F on O's site next to La on Hf's site in monoclinic HfO2 (P21/c) (charge -1, spin 1/2, on the O site with 3 Hf at a mean 2.08 Å, about C1 symmetry, nucleus: Hf with 7 O at 2.07 to 2.25 Å, 3.17 Å from the atom with the most spin) was studied in DD-PBE0 on HSE06 geometries (remark: hardly checked against measurements for such a metal; this charge is never the stable one; the orbital term is left out, and may be large; the isotropic part lacks core polarization), where its isotropic ¹⁷⁷Hf hyperfine coupling a equals -18.3 MHz and its axial ¹⁷⁷Hf hyperfine coupling b (A∥ = a + 2b) equals 6.54 MHz.